First-principles data

At the DFT (PBE) level, orthorhombic AlCrNb [Amm2, no. 38] shows a lattice parameter along the a axis of 8.351 angstrom, a unit-cell edge length b of 4.983 angstrom and a c of 8.595 angstrom.
At the WC level, rhombohedral AlO6ScY2 [R3, no. 146] shows a volume per atom of 12 Å3/atom.
According to GLLB-SC, tetragonal Se4SnZr [I-4, no. 82] (+3% biaxial strain in the (001) plane) has an electron effective mass m* of 0.64 mₑ.
At the r2SCAN meta-GGA level, trigonal C5Si3Zr2 [P3m1, no. 156] shows a calculated density of 4.264 g/cm3, an average nearest-neighbor distance of 1.960 angstrom, a lattice parameter along the a axis of 3.277 angstrom, a c of 13.69 angstrom and a mean bond length between the Zr site and its 4 nearest neighbours of 2.132 angstrom.
At the DFT (PBEsol) level, monoclinic Si2TaZr [Pm, no. 6] shows a formation energy from the elements of -0.7 eV per atom.
At the HSE06 hybrid DFT level, Mo2SeTe3 [P3m1] shows a theoretical electronic band gap of 1.0 eV.
According to r2SCAN meta-GGA, monoclinic C4GeSi3Sn2 [Cm, no. 8] (+3% biaxial strain in the (001) plane, other dimensions held) (remark: doubtful: the k-mesh, or the interpolation on it, may be too coarse) has a smallest first-neighbour distance of germanium of 2.289 angstrom and a maximum first-shell bond length around germanium of 2.392 angstrom.
According to MS2, hexagonal MoNbS4 [P-6m2, no. 187] (+1.5% uniaxial strain along [11-20]) has an electronic density of states near the Fermi level (within about 0.2 eV) of 0.423 states/eV per atom.
According to DFT-LDA, In2SeS [P-6m2] has an electron effective mass m* of 0.08 mₑ.
At the DFT-LDA level, trigonal C2SiTi [P3m1, no. 156] (-1% biaxial strain in the (0001) plane) shows a lattice parameter along the a axis of 3.120 angstrom, a c of 15.87 angstrom, a calculated density of 3.722 g/cm3, an average nearest-neighbor distance of 1.911 angstrom, a smallest first-neighbour distance of titanium of 1.950 angstrom and a maximum first-shell bond length around titanium of 2.056 angstrom.
At the PBE+D3(BJ) level, trigonal BaK2S2 [P-3m1, no. 164] shows a frequency of the lowest Γ-point optical mode (negative values denote imaginary frequencies) of 84.26 cm^-1.
According to DFT (PBEsol), monoclinic GdH2O4Y [Pm, no. 6] has a total magnetic moment per atom of 0.9 μB/atom.
At the MACE-MPA-0 (machine-learned potential) level, TaHf2NbSi4 [Pmmm] shows a volume per atom of 17 Å3/atom.
According to PET-MAD-S 1.6+D3(BJ) (machine-learned potential), double perovskite cesium silver indium bromide [Fm-3m, no. 225] has a volume per atom of 33 Å3/atom.
At the DFT (PBEsol) level, orthorhombic MoNb3O8 [C222, no. 21] (-0.75% uniaxial strain along [001]) shows a volume per atom of 11 Å3/atom.
According to DFT (PBE), HfO2 [P42/nmc] (-3% biaxial strain in the (001) plane, other dimensions held) (remark: doubtful) has a frequency of the lowest Γ-point optical mode (negative values denote imaginary frequencies) of 114.6 cm^-1.